r2SCAN meta-GGA run on orthorhombic CoNbNiRu [Pmmm], neutral cobalt vacancy (V_{Co}), supercell of 32 atoms finished: electronic density of states near the Fermi level (within about 0.4 eV) = 0.665 states/eV per atom, spin polarization near the Fermi level = -26.67 %, total spin moment m_s of the cell = 9.864 μB, largest local spin magnetic moment μ_spin = 1.446 μB
DFT (PBEsol) run on BiMnO4, (110) thin film, approximately 8 Å thick, indexed in the ordered unit cell, with S on the outermost O sites finished: average nearest-neighbor distance = 1.895 Å, thickness between the outermost atoms = 7.795 Å, nearest-neighbour distance from a substitution site to the rest of the slab = 2.064 Å